At the r²SCAN ΔSCF on r²SCAN+rVV10 geometries level, a surface Ru atom (bonded to 6 Al and 4 Ru, and to C and Ga of the adsorbate; 0.2 Å above the adsorbate-free surface's top heavy atom; one of 2 alike) beside intact adsorbed GaMe3 on clean (110) surface of RuAl (surface concentration Γ = 1.00 nm⁻²) (remark: its lab check passed, but had no case like this; at best metastable, as a reacted form is lower) shows a Ru 3d5/2 relative binding energy (substrate line set to zero) of 0.13 eV, a Ru 3d5/2 initial-state shift vs. the substrate line of 0.21 eV and a Ru 3d5/2 XPS shift due to final-state effects, measured from the substrate's own peak of -0.08 eV.